Calculated properties

Formula, Symmetry, Case, Functional, Remark, Result
W3MoCr2, P4/mmm, "(101) surface, 5.8 Å film", DFT (r2SCAN), -, density of states within about 0.2 eV of the Fermi level 0.811 states/eV per atom; spin polarisation near the Fermi level 11.70 %; largest spin moment on one atom 3.495 μB
PtNbGe (11-20), P-6m2, film thickness 12.9 Å, DFT (LDA), doubtful, density of states within about 0.2 eV of the Fermi level 0.685 states/eV per atom
Al3ZnRu2 (110), P4/mmm, film thickness 8.8 Å, DFT (LDA), -, density of states within about 0.2 eV of the Fermi level 0.381 states/eV per atom
ZrAg5, C2/m, "(110) surface, 11.0 Å film", optB88-vdW, -, density of states within about 0.2 eV of the Fermi level 0.519 states/eV per atom
Al3Cu4Ag, P3m1, -, hybrid DFT (HSE06), -, density of states within about 0.2 eV of the Fermi level 0.227 states/eV per atom
Sn6MgBa2 (11-20), P-3m1, film thickness 13.9 Å, r2SCAN+D3(BJ)-ATM, -, density of states within about 0.2 eV of the Fermi level 0.393 states/eV per atom
WC-type HfS (11-20), -, film thickness 8.4 Å, r2SCAN+SOC, -, density of states within about 0.2 eV of the Fermi level 0.551 states/eV per atom
YRh2As2, P4/nmm, "(100) surface, 6.2 Å film", r2SCAN+SOC, -, density of states within about 0.2 eV of the Fermi level 0.721 states/eV per atom